tetragonal ZrNiP<sub>2</sub> [P4/nmm, no. 129] by r2SCAN => real part ε<sub>1</sub> of the complex permittivity for 633 nm light -0.44, imaginary part of the dielectric function at 633 nm 22